GGA-PBE gives Ga4In2Sb3As3 [P3m1] a calculated density of 5.265 g/cm3, an average nearest-neighbour interatomic distance of 2.613 Å, a length of lattice vector a of 4.325 Å, a c-axis length of 21.39 Å and an average Sb-site bond length (4 nearest neighbors) of 2.691 Å.
GGA-PBE predicts that Cu2CdO3 [P3m1] has a calculated density of 5.990 g/cm3, an average nearest-neighbour interatomic distance of 2.010 Å, a length of lattice vector a of 3.341 Å, a c-axis length of 8.244 Å and an average Cu-site bond length (4 nearest neighbors) of 1.997 Å.